Simulation summary

ZnPbO2, two-dimensional structure
functional: HSEsol
remark: doubtful
E_vac − E_CBM: 1.89 eV

CdCl2 [P-4m2, no. 115], two-dimensional structure, 5L
functional: r²SCAN+D3(BJ)
E_vac − E_CBM: 4.50 eV

Sn2GeSeTe2 (11-20) surface [P3m1, no. 156], film thickness 8.5 Å
functional: TPSS
E_vac − E_CBM: 3.92 eV

MoSSe [Cm, no. 8], two-dimensional structure, thickness 1 layer
functional: r²SCAN+D3(BJ)
E_vac − E_CBM: 4.15 eV

InAlO3 [R3c], (11-20) surface, 7.7 Å film
functional: revPBE+D3(BJ)
E_vac − E_CBM: 4.34 eV

Na2Li2TeSe [R3m], (11-20) surface, 4.7 Å film
functional: r²SCAN+D3(BJ)
E_vac − E_CBM: 1.66 eV

GaAl2P3 (010) surface [Imm2, no. 44], film thickness 11.6 Å
functional: WC
E_vac − E_CBM: 4.38 eV

InSb, (110)-oriented slab, approximately 12 Å thick
functional: HSE06@PBE
E_vac − E_CBM: 3.70 eV